Computed values

amorphous phase of ZrSiO₄, one Kr atom, at one cell's bottleneck, in a ring of 3 Zr, 2 Si and 5 O atoms, centred 2.14 Å from the nearest atom of the undisturbed glass, closest contact Kr to O 2.56 Å by r2SCAN+rVV10 (remark: a learned potential made the glass; bonds of the glass change) -> jump length across the barrier 5.2 Å, Δr_max of the glass atoms (initial to final state of the jump) 1.0 Å, activation energy for that single hop out of the shallower well (coarser computational settings) 1.57 eV, Em of that single hop from its lower-energy site (coarser settings) 2.67 eV
amorphous phase of GeSe₂, one H2O molecule, closest guest–host pair H···Se at 2.55 Å, in one cell's bottleneck centred 2.38 Å from the nearest atom of the glass without the guest by r2SCAN+rVV10 (remark: a learned potential made the glass) -> jump length across the barrier 3.5 Å, Δr_max of the glass atoms (initial to final state of the jump) 1.1 Å, activation energy for that single hop out of the shallower well (coarser computational settings) 0.05 eV, Em of that single hop from its lower-energy site (coarser settings) 0.49 eV